Calculated properties

## amorphous oxide of In and Ga in the atomic ratio 1:5, O atom (bonded to 3 Ga; 1.68 Å from the defect) at interstitial H (charge +1; as a hydroxyl; nearest metals Ga at 2.5 Å, Ga at 2.6 Å, In at 2.8 Å, Ga at 2.8 Å and Ga at 2.8 Å)
HSE06 on r2SCAN geometries results
remark: such values missed their lab check; a learned potential made the glass; includes a lasting rearrangement of the glass
quadrupole coupling C_Q of ¹⁷O: 3.38 MHz

## amorphous oxide of In and Ga in the atomic ratio 2:1, O atom (bonded to 3 In and 1 Ga; 2.44 Å from the defect) at interstitial H (charge -1; as H on metal; nearest metals In at 1.9 Å, In at 1.9 Å, Ga at 2.6 Å, In at 3.2 Å and Ga at 3.3 Å)
LAK on r2SCAN geometries results
remark: such values missed their lab check; a learned potential made the glass; usually not the lowest form at this charge; includes a lasting rearrangement of the glass
quadrupole coupling C_Q of ¹⁷O: 1.91 MHz

## amorphous oxide with a metal composition of In:Ga:Zn = 1:1:4, O atom (bonded to 4 Zn; 3.10 Å from the defect) at an O vacancy holding one H (charge +1; as H on metal; the missing O was bonded to 1 In and 2 Zn; nearest metals Zn at 1.7 Å, Zn at 1.7 Å, Zn at 2.8 Å, In at 3.0 Å and In at 3.3 Å)
LAK on r2SCAN geometries results
remark: such values missed their lab check; a learned potential made the glass; includes a lasting rearrangement of the glass
quadrupole coupling C_Q of ¹⁷O: -0.79 MHz

## amorphous In2O3, O atom (bonded to 4 In; 2.66 Å from the defect) at an O vacancy holding one H (charge -1; as H on metal; the missing O was bonded to 3 In; nearest metals In at 1.7 Å, In at 1.9 Å, In at 2.2 Å, In at 3.3 Å and In at 3.7 Å)
LAK on r2SCAN geometries results
remark: such values missed their lab check; a learned potential made the glass; the structure isn't a minimum in HSE06; it may ionize in a larger cell; metals trap two of the electrons, and in HSE06 such forms are almost never as stable as charge +1
quadrupole coupling C_Q of ¹⁷O: 1.71 MHz

## amorphous oxide with a metal composition of In:Ga:Zn = 10:1:1, O atom (bonded to 4 In; 3.34 Å from the defect) at an O vacancy (charge 0; the missing O was bonded to 2 In, 1 Ga and 1 Zn; nearest metals In at 1.4 Å, Ga at 1.7 Å, In at 2.5 Å, Zn at 2.6 Å and In at 3.5 Å)
LAK on r2SCAN geometries results
remark: such values missed their lab check; a learned potential made the glass
quadrupole coupling C_Q of ¹⁷O: -2.60 MHz

## amorphous oxide of Ga and Zn in the atomic ratio 1:1, O atom (bonded to 2 Ga and 1 Zn; 3.69 Å from the defect) at interstitial H (charge -1; as H on metal; nearest metals Zn at 1.6 Å, Zn at 1.8 Å, Ga at 2.8 Å, Zn at 2.9 Å and Zn at 2.9 Å)
r2SCAN results
remark: such values missed their lab check; a learned potential made the glass; usually not the lowest form at this charge
quadrupole coupling C_Q of ¹⁷O: 4.01 MHz
field-gradient asymmetry η: 0.60

## amorphous Ga-Zn oxide (Ga:Zn = 5:1), O atom (neighbours Ga at 1.87 Å (which has 4 O), Ga at 1.95 Å (5 O), Ga at 1.98 Å (4 O); 2.55 Å from the defect) at an O vacancy holding one H (charge -1; as H on metal; the missing O was bonded to 3 Ga; nearest metals Ga at 1.6 Å, Ga at 1.7 Å, Ga at 2.2 Å, Ga at 3.2 Å and Ga at 3.3 Å)
r2SCAN results
remark: such values missed their lab check; a learned potential made the glass; metals trap two of the electrons
quadrupole coupling C_Q of ¹⁷O: 5.65 MHz
field-gradient asymmetry η: 0.71

## amorphous oxide of In and Zn in the atomic ratio 2:1, O atom (bonded to 3 In and 1 Zn; 3.72 Å from the defect) at an O vacancy with one H 2.8 Å away (charge -1; as H on metal; the missing O was bonded to 3 In; the metals nearest to the vacant site are In at 1.4 Å, Zn at 2.0 Å, Zn at 2.4 Å, In at 2.5 Å and Zn at 3.2 Å)
LAK on r2SCAN geometries results
remark: such values missed their lab check; a learned potential made the glass; the structure isn't a minimum in HSE06; it may ionize in a larger cell; metals trap two of the electrons, and in HSE06 such forms are almost never as stable as charge +1
quadrupole coupling C_Q of ¹⁷O: -2.11 MHz

## amorphous oxide of Ga and Zn in the atomic ratio 2:1, O atom (neighbours Ga at 1.87 Å (which has 4 O), Ga at 1.90 Å (4 O), Ga at 1.91 Å (4 O); 2.51 Å from the defect) at an O vacancy (charge 0; the missing O was bonded to 2 Ga and 1 Zn; nearest metals Ga at 1.6 Å, Zn at 1.8 Å, Ga at 2.3 Å, Ga at 2.5 Å and Zn at 3.4 Å)
LAK on r2SCAN geometries results
remark: such values missed their lab check; a learned potential made the glass
quadrupole coupling C_Q of ¹⁷O: 5.08 MHz
field-gradient asymmetry η: 0.23

## amorphous In-Ga oxide (In:Ga = 1:2), O atom (bonded to 2 In and 2 Ga; 3.16 Å from the defect) at an O vacancy (charge 0; the missing O was bonded to 3 Ga; nearest metals Ga at 1.4 Å, Ga at 1.6 Å, Ga at 2.3 Å, In at 3.2 Å and In at 3.7 Å)
LAK on r2SCAN geometries results
remark: such values missed their lab check; a learned potential made the glass; includes a lasting rearrangement of the glass
quadrupole coupling C_Q of ¹⁷O: 3.14 MHz

## amorphous oxide with a metal composition of In:Ga:Zn = 1:2:1, O atom (bonded to 1 In and 2 Ga at 1.82 to 2.10 Å) (the highest in coupling of 3 such), defect-free, quenched sample 5
r2SCAN with semicore states results
remark: such values missed their lab check; a learned potential made the glass
quadrupole coupling C_Q of ¹⁷O: 5.57 MHz

## amorphous In-Ga-Zn oxide (In:Ga:Zn = 2:1:2), O atom (bonded to 3 In and 1 Ga; 3.96 Å from the defect) at interstitial H (charge -1; as a hydroxyl; nearest metals In at 2.7 Å, Zn at 2.7 Å, Zn at 2.7 Å, Ga at 2.9 Å and Zn at 3.0 Å)
HSE06 on r2SCAN geometries results
remark: such values missed their lab check; a learned potential made the glass; metals trap two of the electrons, and in HSE06 such forms are almost never as stable as charge +1; includes a lasting rearrangement of the glass
quadrupole coupling C_Q of ¹⁷O: 3.31 MHz

## amorphous oxide with a metal composition of In:Ga:Zn = 1:1:2, O atom (bonded to 1 Ga and 3 Zn; 3.04 Å from the defect) at interstitial H (charge +1; as a hydroxyl; nearest metals Ga at 2.5 Å, Zn at 2.6 Å, Ga at 2.7 Å, In at 2.7 Å and In at 2.8 Å)
HSE06 on r2SCAN geometries results
remark: such values missed their lab check; a learned potential made the glass; includes a lasting rearrangement of the glass; the sign means little, as η is near 1
quadrupole coupling C_Q of ¹⁷O: 3.45 MHz

## amorphous oxide with a metal composition of In:Ga:Zn = 5:1:3, O atom (bonded to 1 In and 3 Zn; 2.63 Å from the defect) at interstitial H (charge -1; as H on metal; nearest metals In at 1.8 Å, In at 2.0 Å, Zn at 2.5 Å, Zn at 2.7 Å and In at 2.9 Å)
HSE06 on r2SCAN geometries results
remark: such values missed their lab check; a learned potential made the glass; usually not the lowest form at this charge
quadrupole coupling C_Q of ¹⁷O: 2.98 MHz

## amorphous oxide with a metal composition of In:Ga:Zn = 3:2:1, O atom (bonded to 3 In and 1 Ga; 3.66 Å from the defect) at an O vacancy (charge +2; the missing O was bonded to 4 In; nearest metals In at 2.4 Å, In at 2.4 Å, In at 2.6 Å, In at 2.7 Å and Ga at 3.3 Å)
HSE06 on r2SCAN geometries results
remark: such values missed their lab check; a learned potential made the glass; includes a lasting rearrangement of the glass
quadrupole coupling C_Q of ¹⁷O: -2.67 MHz

## amorphous In-Zn oxide (In:Zn = 1:5), O atom (bonded to 4 Zn; 3.61 Å from the defect) at an O vacancy holding one H (charge -1; as H on metal; the missing O was bonded to 4 Zn; nearest metals Zn at 1.7 Å, Zn at 1.8 Å, Zn at 1.9 Å, Zn at 2.1 Å and Zn at 3.2 Å)
HSE06 on r2SCAN geometries results
remark: such values missed their lab check; a learned potential made the glass; it may ionize in a larger cell; metals trap two of the electrons, and in HSE06 such forms are almost never as stable as charge +1
quadrupole coupling C_Q of ¹⁷O: 1.34 MHz

## amorphous oxide of Ga and Zn in the atomic ratio 1:2, O atom (bonded to 1 Ga and 3 Zn; 3.59 Å from the defect) at interstitial H (charge -1; as H on metal; nearest metals Ga at 1.5 Å, Ga at 2.6 Å, Zn at 2.9 Å, Zn at 3.0 Å and Ga at 3.1 Å)
HSE06 on r2SCAN geometries results
remark: such values missed their lab check; a learned potential made the glass; usually not the lowest form at this charge; includes a lasting rearrangement of the glass
quadrupole coupling C_Q of ¹⁷O: -2.78 MHz

## amorphous oxide of In and Zn in the atomic ratio 5:1, O atom (bonded to 4 In; 3.08 Å from the defect) at an O vacancy holding one H (charge +1; as H on metal; the missing O was bonded to 3 In and 1 Zn; nearest metals In at 1.8 Å, In at 2.0 Å, Zn at 2.2 Å, In at 2.4 Å and In at 3.4 Å)
LAK on r2SCAN geometries results
remark: such values missed their lab check; a learned potential made the glass; includes a lasting rearrangement of the glass; the sign means little, as η is near 1
quadrupole coupling C_Q of ¹⁷O: 1.77 MHz

## amorphous oxide with a metal composition of In:Ga:Zn = 2:3:1, O atom (bonded to 2 In, 1 Ga and 1 Zn at 1.84 to 2.25 Å), defect-free, quenched sample 4
LAK on r2SCAN geometries results
remark: such values missed their lab check; a learned potential made the glass
quadrupole coupling C_Q of ¹⁷O: 1.68 MHz

## amorphous oxide of In and Ga in the atomic ratio 3:1, O atom (bonded to 3 In; 3.04 Å from the defect) at an O vacancy (charge 0; the missing O was bonded to 3 In; nearest metals In at 1.6 Å, In at 2.2 Å, In at 2.6 Å, In at 2.8 Å and Ga at 3.0 Å)
LAK on r2SCAN geometries results
remark: such values missed their lab check; a learned potential made the glass
quadrupole coupling C_Q of ¹⁷O: 4.31 MHz

## amorphous oxide of In and Zn in the atomic ratio 1:2, O atom (bonded to 2 In and 2 Zn at 1.98 to 2.21 Å), defect-free, quenched sample 6
r2SCAN with semicore states results
remark: such values missed their lab check; a learned potential made the glass; the sign means little, as η is near 1
quadrupole coupling C_Q of ¹⁷O: 2.74 MHz

## amorphous oxide with a metal composition of In:Ga:Zn = 2:1:3, O atom (bonded to 1 In, 1 Ga and 1 Zn at 1.84 to 2.12 Å), defect-free, quenched sample 7
r2SCAN with semicore states results
remark: such values missed their lab check; a learned potential made the glass
quadrupole coupling C_Q of ¹⁷O: 4.84 MHz

## amorphous oxide with a metal composition of In:Ga:Zn = 5:1:6, O atom (bonded to 2 In and 1 Ga; 3.46 Å from the defect) at an O vacancy holding two H (charge 0; as one H on metal and a hydroxyl; the missing O was bonded to 2 In and 1 Ga; nearest metals Ga at 1.9 Å, In at 2.3 Å, In at 2.5 Å, Zn at 3.2 Å and Zn at 3.8 Å)
LAK on r2SCAN geometries results
remark: such values missed their lab check; a learned potential made the glass; it may ionize in a larger cell
quadrupole coupling C_Q of ¹⁷O: 5.33 MHz

## amorphous In-Ga-Zn oxide (In:Ga:Zn = 4:2:3), O atom (bonded to 2 In and 1 Ga; 2.58 Å from the defect) at an O vacancy with one H 2.2 Å away (charge -1; as H on metal; the missing O was bonded to 1 In, 1 Ga and 2 Zn; the metals nearest to the vacant site are Zn at 1.4 Å, Ga at 1.5 Å, Zn at 2.0 Å, In at 2.4 Å and Zn at 3.4 Å)
LAK on r2SCAN geometries results
remark: such values missed their lab check; a learned potential made the glass; it may ionize in a larger cell; metals trap two of the electrons, and in HSE06 such forms are almost never as stable as charge +1
quadrupole coupling C_Q of ¹⁷O: 3.91 MHz

## amorphous oxide with a metal composition of In:Ga:Zn = 4:1:1, O atom (bonded to 1 In, 1 Ga and 1 Zn at 1.80 to 2.15 Å), defect-free, quenched sample 6
LAK on r2SCAN geometries results
remark: such values missed their lab check; a learned potential made the glass
quadrupole coupling C_Q of ¹⁷O: 5.37 MHz

## amorphous oxide of Ga and Zn in the atomic ratio 1:5, O atom (bonded to 4 Zn; 3.65 Å from the defect) at interstitial H (charge +1; as a hydroxyl; nearest metals Ga at 2.4 Å, Zn at 2.4 Å, Zn at 2.5 Å, Ga at 2.6 Å and Zn at 2.7 Å)
r2SCAN results
remark: such values missed their lab check; a learned potential made the glass
quadrupole coupling C_Q of ¹⁷O: -1.39 MHz
field-gradient asymmetry η: 0.53

## amorphous Ga2O3, O atom (bonded to 4 Ga; to 3 Ga without the defect; 2.85 Å from the defect) at interstitial H (charge -1; as a hydroxyl; nearest metals Ga at 2.4 Å, Ga at 2.5 Å, Ga at 2.7 Å, Ga at 2.7 Å and Ga at 2.8 Å)
HSE06 on r2SCAN geometries results
remark: such values missed their lab check; a learned potential made the glass; metals trap two of the electrons
quadrupole coupling C_Q of ¹⁷O: 4.00 MHz

## amorphous oxide of In and Ga in the atomic ratio 1:1, O atom (bonded to 1 In and 2 Ga; 2.02 Å from the defect) at interstitial H (charge +1; as a hydroxyl; nearest metals In at 2.5 Å, Ga at 2.7 Å, In at 2.7 Å, In at 2.8 Å and Ga at 2.9 Å)
LAK on r2SCAN geometries results
remark: such values missed their lab check; a learned potential made the glass
quadrupole coupling C_Q of ¹⁷O: 3.77 MHz

## amorphous oxide with a metal composition of In:Ga:Zn = 1:3:6, O atom (bonded to 1 In, 1 Ga and 1 Zn; 3.67 Å from the defect) at an O vacancy (charge +2; the missing O was bonded to 3 In and 1 Zn; nearest metals Zn at 2.4 Å, In at 2.4 Å, In at 2.5 Å, In at 2.7 Å and In at 2.9 Å)
HSE06 on r2SCAN geometries results
remark: such values missed their lab check; a learned potential made the glass; includes a lasting rearrangement of the glass
quadrupole coupling C_Q of ¹⁷O: 5.16 MHz

## amorphous oxide with a metal composition of In:Ga:Zn = 1:3:2, O atom (bonded to 3 Ga at 1.80 to 2.10 Å), defect-free, quenched sample 6
LAK on r2SCAN geometries results
remark: such values missed their lab check; a learned potential made the glass
quadrupole coupling C_Q of ¹⁷O: 5.17 MHz

## amorphous InGaZnO4 (cooled at 3 K/ps), O atom (bonded to 3 In and 1 Zn; 3.84 Å from the defect) at interstitial H (charge +1; as a hydroxyl; nearest metals Ga at 2.3 Å, Ga at 2.6 Å, In at 2.8 Å, Zn at 2.9 Å and In at 3.0 Å)
LAK on r2SCAN geometries results
remark: such values missed their lab check; a learned potential made the glass; includes a lasting rearrangement of the glass; the sign means little, as η is near 1
quadrupole coupling C_Q of ¹⁷O: -1.67 MHz

## amorphous oxide with a metal composition of In:Ga:Zn = 3:1:1, O atom (bonded to 3 In and 1 Zn; 3.09 Å from the defect) at an O vacancy holding one H (charge +1; as H on metal; the missing O was bonded to 2 In and 2 Zn; nearest metals Zn at 1.9 Å, Zn at 1.9 Å, In at 2.1 Å, In at 2.5 Å and Zn at 3.7 Å)
HSE06 on r2SCAN geometries results
remark: such values missed their lab check; a learned potential made the glass
quadrupole coupling C_Q of ¹⁷O: -1.55 MHz